Computed values

When one CH4 molecule in amorphous GeS2 (at one cell's bottleneck, centred 2.3 Å from the nearest atom of the undisturbed glass, closest contact H to S 2.63 Å, at the transition state) is calculated with r²SCAN+rVV10 (remark: a learned potential made the glass; the top is approximate, as no saddle converged), the ω$_{harm}$ of the guest (7th highest mode, fixed host) is 1320 1/cm, the ω$_{harm}$ of the guest (8th highest mode, fixed host) is 1310 1/cm, the ω$_{harm}$ of the guest (9th highest mode, fixed host) is 1290 1/cm, the ω$_{harm}$ of the guest (10th highest mode, fixed host) is 460 1/cm, the ω$_{harm}$ of the guest (11th highest mode, fixed host) is 280 1/cm and the ω$_{harm}$ of the guest (12th highest mode, fixed host) is 220 1/cm. We ran ωB97M-V/SMD//B3LYP-D4 on the aqueous oxidation of the Si-H bond of Si(SiH3)3-H (a cluster model of silicon) by H2O2 (1 further explicit water, etchant at 1 mol/L, multistep oxidation) (remark: this method missed its lab check; the change with temperature is unreliable) and found that its Gibbs free energy barrier at 80 °C (largest rise from the reactants or any preceding minimum) is 166.9 kJ/mol and its log10 of the per-bond transition state theory rate in s⁻¹ at 80 °C in 1 M etchant is -11.8. When amorphous gallium tin zinc oxide (Ga:Sn:Zn = 1:2:4 in atomic ratio) with interstitial hydrogen (q = +1, hydroxyl, r(O–Ga) = 1.90 Å, r(O–Zn) = 1.91 Å, r(H···O) = 1.82 Å for the next-nearest O) is calculated with DFT (r2SCAN) (remark: a learned potential made the glass; this method's wavenumbers just missed their lab check), the harmonic O-H stretching frequency is 3383 1/cm, the length of the O–H bond is 0.983 Å and the Bader net charge on hydrogen is 0.62 e. We ran HSE06 on r²SCAN geometries on an O atom (bonded to 1 In and 2 Ga; 3.78 Å from the defect) at interstitial H (charge +1; as a hydroxyl; nearest metals Ga at 2.2 Å, Ga at 2.4 Å, Ga at 2.7 Å, Ga at 2.7 Å and Ga at 2.8 Å) in amorphous In-Ga oxide (In:Ga = 1:2) (remark: such values missed their lab check; a learned potential made the glass; includes a lasting rearrangement of the glass) and found that its ¹⁷O quadrupolar coupling constant C_Q is 4.54 MHz. We ran DD-PBE0 on HSE06 geometries on Ta on Hf's site next to Y on Hf's site in HfO2 (Pca21) (charge +1, spin 1/2, about C1 symmetry, nucleus: Hf with 7 O at 2.05 to 2.21 Å, 2.15 Å from the atom with the most spin) (remark: the electron may be partly the host's own; the isotropic part lacks core polarization) and found that its ¹⁷⁷Hf Fermi contact hyperfine interaction is -20.0 MHz and its axial part (A∥ − A$_{iso}$)/2 of the ¹⁷⁷Hf hyperfine tensor is 0.67 MHz. When the reaction IrO(MeCp)* → Ir(MeCp)* + O* on Ir(100) is calculated with rev-vdW-DF2, the TS Ir···O distance (bond cleavage) is 2.26 Å, the ν‡ (magnitude of the imaginary frequency, fixed slab) is 198 1/cm, the net atomic Bader charges summed over the adsorbate in the transition state is -0.81 e and the zero-point energy contribution to the forward activation barrier is -0.05 eV. We ran DD-r²SCAN on Mn on Ti's site in anatase TiO2 (I41/amd) (net spin 2 μB at charge +1 and 3 μB at charge 0) (remark: the same atoms are lower as another defect; the spin is unsure; may be a broken-symmetry spin state) and found that its mass-weighted displacement ΔQ between charge states +1 and 0 is 2.36 amu^½ Å and its maximum ionic displacement between the +1 and 0 charge states is 0.24 Å. When the reaction La-O-H* + Sn(NMe2)4 → La-O-Sn(NMe2)3* + HNMe2 (next cycle's ligand exchange; following O-H* + LaCp3 → O-La(C5H5)2* + CpH and then O-La(C5H5)2* + H2O → O-La(C5H5)(OH)* + CpH and then O-La(C5H5)(OH)* + H2O → O-La(OH)2* + CpH; the grafted La is bonded to two O and two OH of the surface) on α-cristobalite SiO$_{2}$(101) slab with 4.9 single Si–OH groups per square nanometer of surface (calculated in a cell of 1.63 square nanometers) is calculated with RPBE//r²SCAN+rVV10 (remark: r2SCAN+rVV10 missed its lab check on barriers; the reference surface relaxed to a lower form; the starting fragment isn't quite the equation's), the forward barrier from the adsorbed state is -0.11 eV, the barrier height measured from the separated reactants is 0.08 eV, the backward activation energy from the adsorbed product complex is 0.20 eV and the overall barrier height including desorption, max(E$_{j}$ − E$_{i}$) over all states i and later states j is 0.19 eV. We ran binary-encounter-Bethe (BEB) theory on G0W0 levels//ωB97X-D3(BJ) on gaseous SbF (name: antimony monofluoride) (remark: not checked against measurements) and found that its total electron ionization cross section at 70 eV is 5.62 Å², its total electron ionization cross section at 100 eV is 5.39 Å², its total electron ionization cross section at 200 eV is 4.26 Å², its total electron ionization cross section at 500 eV is 2.52 Å² and its total electron ionization cross section at 1000 eV is 1.53 Å². We ran transition-state theory on RPBE//r²SCAN+rVV10 on the reaction AlCH3(g) + H* → AlH(CH3)* (insertion in a surface bond) at a surface Si atom on 4H-SiC(11-20) with hydrogen surface termination (calculated in a cell of 1.07 square nanometers) (remark: not checked against measurements) and found that its log10 of the number of barrier crossings per second per free site from the gas at 1 Torr and 1100 °C is -1.8, its log10 of the number of barrier crossings per second per free site from the gas at 1 Torr and 1350 °C is -1.0 and its log10 of the number of barrier crossings per second per free site from the gas at 1 Torr and 1600 °C is -0.4. We ran r²SCAN+rVV10//rev-vdW-DF2 on Al(CH3CH(CH2)CH3)3 adsorbed on Al/Cu-terminated η2-CuAl(001) (axes b < c < a) (remark: the same calculation in rev-vdW-DF2 missed its lab check on binding energies; a pose with a barely broken bond is lower; some starts fell apart, so it may be short-lived) and found that its Gibbs adsorption energy within the harmonic approximation at 200 °C and 10 Pa is -0.23 eV, its Gibbs adsorption energy within the harmonic approximation at 300 °C and 10 Pa is 0.07 eV and its Gibbs adsorption energy within the harmonic approximation at 400 °C and 10 Pa is 0.37 eV. When a native gallium interstitial paired with a cadmium-for-gallium substitution (Ga$_\text{i}$–Cd$_\text{Ga}$) in GaN (charge 0, atom: N with 3 Ga at 1.90 Å and 1 Cd at 2.12 Å, 2.1 Å from the defect) is calculated with r²SCAN ΔSCF (remark: such values missed their lab check), the ΔBE(N 1s) vs. defect-free bulk is -0.52 eV, the N 1s BE shift due to initial-state effects, relative to the perfect lattice is -0.48 eV and the screening contribution to the N 1s binding-energy shift with respect to the pristine crystal is -0.04 eV. We ran DFT-LDA on KNbO$_{3}$ crystallized in a perovskite lattice ((111)-oriented film under -2% biaxial strain, space group R3m, pseudocubic setting with a ≤ b ≤ c) (remark: the same calculation in r2SCAN+rVV10 missed its lab check; the cell is polar, so this may be a frozen ferroelectric's response; r2SCAN+rVV10 missed a lab check of how strain shifts anatase's soft mode) and found that its soft-mode frequency along the a axis is 140 1/cm, its ω$_{soft}$ (E ∥ b) is 140 1/cm, its frequency of the soft mode polarized along c is 140 1/cm, its soft-mode dielectric strength normalised to the sum over all polar phonons (E ∥ a) is 0.69, its soft-mode share of the b-axis lattice permittivity is 0.69 and its fractional soft-mode contribution to ε$_{ion}$ along c is 0.69. When S adsorbed on clean Mo(211), coverage 1.0 nm⁻² (simulation cell with a 0.97 nm² cross-section parallel to the surface) is calculated with rev-vdW-DF2//r²SCAN+rVV10 (remark: r2SCAN+rVV10 missed its lab check on level shifts; r2SCAN+rVV10's magnetism here may be an artefact), the work function Φ is 4.42 eV and the ΔWF vs. unmodified surface is 0.06 eV. We ran RPBE//r²SCAN+rVV10 on the reaction As4(g) → As4* (adsorption of a growth species) on (2×2) reconstruction of clean InAs(111)B (cell cross-section 1.92 nm² parallel to the surface) (remark: not checked against measurements) and found that its adsorption energy E(surface + adsorbate) − E(surface) − E(free adsorbate) is 0.22 eV. When an ordered monolayer of C6H6O (R-OH → RO* + H*, R = phenyl, H* on a surface anion) on clean h-La$_{2}$O$_{3}$(0001) surface (surface density 4.99 molecules per nm², 2 in each cell) is calculated with BEEF-vdW on rev-vdW-DF2 geometries (remark: not checked against measurements; includes a rearrangement of the surface), the per-molecule reaction energy ΔE$_{r}$ (from the uncoated surface and gaseous reactant, ΔE$_{r}$ < 0 favorable) is -1.12 eV.